Task: estimate the DFT-r2SCAN result for Sr$_{3}$Ba$_{8}$ (No. 12).
Answer: density 3.19 g/cm³

Task: estimate the DFT-r2SCAN result for Ga$_{2}$U (No. 191).
Answer: density 9.82 g/cm³
Measurements on Ga2U (P6/mmm) find a density of 10.3 g/cm³ (AlB2 type, 298 K, X-ray density, X-ray diffraction).

Q: What does r2SCAN+U give for MnGe$_{2}$F$_{6}$ (No. 15)?
A: The density is 3.87 g/cm³.

Q: What does r2SCAN+rVV10 give for VSe$_{2}$ (No. 42) (remark: elastically unstable)?
A: The density is 5.56 g/cm³.

Task: estimate the DFT-r2SCAN result for TaCuF$_{6}$ (No. 87).
Answer: density 4.61 g/cm³

Task: estimate the r2SCAN+rVV10 result for Ce2H2IBr3 (P3m1).
Answer: density 5.24 g/cm³

Q: What does r2SCAN+rVV10 give for W$_{3}$Te$_{2}$Se$_{4}$ (No. 187)?
A: The density is 9.05 g/cm³.

Q: What does r2SCAN+rVV10 give for BaSb$_{2}$S$_{4}$ (No. 9)?
A: The density is 4.38 g/cm³.